DFT results

Q: What does LAK with a full core hole on r2SCAN geometries give for an O atom (neighbours In at 2.06 Å (which has 4 O), Zn at 2.16 Å (5 O), In at 2.21 Å (6 O), In at 2.24 Å (6 O)) in InGaZnO₄ (amorphous) (defect-free, quenched sample 8, 1 eV broadening, energy scale calibrated to ZnO's measured peak) (remark: not checked against measurements; a learned potential made the glass)?
A: The O K-edge absorption cross section at the 1st of 2 peaks is 0.88 Mb and the maximum cross-section σ_max of O K-edge absorption peak 2 of 2 is 0.79 Mb.

Task: estimate the LAK with a full core hole on r2SCAN geometries result for an O atom (neighbours Ga at 1.90 Å (which has 4 O), In at 2.15 Å (6 O), In at 2.25 Å (5 O)) in a-In–Ga–Zn–O with cation ratio In:Ga:Zn = 1:2:1 (defect-free, quenched sample 3, 1 eV broadening, energy scale calibrated to ZnO's measured peak) (remark: not checked against measurements; a learned potential made the glass).
Answer: O K-edge absorption cross section at the 1st of 2 peaks 1.14 Mb and maximum cross-section σ_max of O K-edge absorption peak 2 of 2 0.75 Mb

Q: What does r2SCAN with half a core hole give for an O atom (neighbours Ga at 1.89 Å (which has 4 O), Zn at 1.97 Å (4 O), Ga at 2.01 Å (5 O), In at 2.23 Å (5 O); 3.13 Å from the defect) at an O vacancy (charge +2; the missing O was bonded to 2 In and 1 Zn; nearest metals In at 2.2 Å, In at 2.5 Å, Zn at 2.7 Å, Ga at 3.4 Å and Ga at 3.5 Å) in a-In–Ga–Zn–O with cation ratio In:Ga:Zn = 1:3:2 (1 eV broadening, energy scale calibrated to ZnO's measured peak) (remark: not checked against measurements; a learned potential made the glass; includes a lasting rearrangement of the glass)?
A: The O K-edge absorption cross section at the 1st of 2 peaks is 1.24 Mb and the maximum cross-section σ_max of O K-edge absorption peak 2 of 2 is 0.89 Mb.

Q: What does r2SCAN with half a core hole give for an O atom (neighbours In at 2.00 Å (which has 5 O), In at 2.06 Å (6 O), In at 2.19 Å (5 O)) in a-In–Ga–Zn–O with cation ratio In:Ga:Zn = 4:1:1 (defect-free, quenched sample 3, 1 eV broadening, energy scale calibrated to ZnO's measured peak) (remark: not checked against measurements; a learned potential made the glass)?
A: The O K-edge absorption cross section at the 1st of 5 peaks is 0.99 Mb, the maximum cross-section σ_max of O K-edge absorption peak 2 of 5 is 0.76 Mb, the O K-edge XAS peak height (absolute cross section, 3rd of 5 peaks) is 0.73 Mb, the absolute height of the 4th of 5 oxygen K-edge XAS peaks is 0.68 Mb and the absolute height of the 5th of 5 oxygen K-edge XAS peaks is 0.48 Mb.

Q: What does r2SCAN with half a core hole give for an O atom (neighbours Zn at 1.94 Å (which has 4 O), Zn at 1.97 Å (4 O), Zn at 2.13 Å (4 O), In at 2.13 Å (6 O)) in a-In–Ga–Zn–O with cation ratio In:Ga:Zn = 1:1:4 (defect-free, quenched sample 1, 1 eV broadening, energy scale calibrated to ZnO's measured peak) (remark: not checked against measurements; a learned potential made the glass)?
A: The O K-edge absorption cross section at the 1st of 4 peaks is 0.98 Mb, the maximum cross-section σ_max of O K-edge absorption peak 2 of 4 is 0.94 Mb, the O K-edge XAS peak height (absolute cross section, 3rd of 4 peaks) is 1.07 Mb and the absolute height of the 4th of 4 oxygen K-edge XAS peaks is 0.55 Mb.

Task: estimate the r2SCAN with half a core hole result for an O atom (of a hydroxyl; neighbours In at 2.20 Å (which has 5 O), In at 2.21 Å (6 O), In at 2.38 Å (6 O); H at 1.009 Å; 1.01 Å from the defect) at interstitial H (charge +1; as a hydroxyl; nearest metals In at 2.6 Å, In at 2.6 Å, In at 2.8 Å, In at 2.9 Å and In at 3.1 Å) in a-In–Ga–Zn–O with cation ratio In:Ga:Zn = 3:1:1 (1 eV broadening, energy scale calibrated to ZnO's measured peak) (remark: not checked against measurements; a learned potential made the glass).
Answer: O K-edge absorption cross section at the 1st of 2 peaks 0.83 Mb and maximum cross-section σ_max of O K-edge absorption peak 2 of 2 1.56 Mb

Q: What does LAK with a full core hole on r2SCAN geometries give for an O atom (neighbours Ga at 1.80 Å (which has 4 O), Ga at 1.82 Å (4 O), Ga at 2.34 Å (4 O); 3.01 Å from the defect) at an O vacancy (charge 0; the missing O was bonded to 3 Ga; nearest metals Ga at 1.1 Å, Ga at 1.7 Å, Ga at 2.6 Å, Ga at 3.1 Å and Ga at 3.5 Å) in Ga₂O₃ (amorphous) (1 eV broadening, energy scale calibrated to ZnO's measured peak) (remark: not checked against measurements; a learned potential made the glass)?
A: The O K-edge absorption cross section at the 1st of 3 peaks is 1.04 Mb, the maximum cross-section σ_max of O K-edge absorption peak 2 of 3 is 0.72 Mb and the O K-edge XAS peak height (absolute cross section, 3rd of 3 peaks) is 0.42 Mb.

Q: What does r2SCAN with a full core hole give for the mean spectrum of 8 random O atoms in amorphous In-Ga-Zn oxide (In:Ga:Zn = 2:1:1) (defect-free, quenched sample 1, 1 eV broadening, energy scale calibrated to ZnO's measured peak) (remark: not checked against measurements; a learned potential made the glass)?
A: The O K-edge absorption cross section at the 1st of 2 peaks is 0.89 Mb and the maximum cross-section σ_max of O K-edge absorption peak 2 of 2 is 0.76 Mb.